Calculated properties

| formula | symmetry | system | functional | remark | surface formation energy [J/m^2] |
|---|---|---|---|---|---|
| (100)-oriented TaMoC$_{2}$ surface | Imm2, orthorhombic | d$_{slab}$ = 7.4 Å | DFT-r2SCAN | doubtful: it includes the strain energy of another functional's geometry | 3.05 |
| (101)-oriented L10 PdPt surface | P4/mmm, tetragonal | d$_{slab}$ = 9.0 Å | DFT-PBEsol | - | 1.77 |
| (11$\bar{2}$0)-oriented Au$_{2}$AgSn surface | P$\bar{6}$m2, hexagonal | d$_{slab}$ = 8.3 Å | DFT-PBE | doubtful: it includes the strain energy of another functional's geometry | 0.39 |
| Ga3AlN3P | Cm | (010) surface, 5.0 Å film | DFT-PBEsol | - | 1.15 |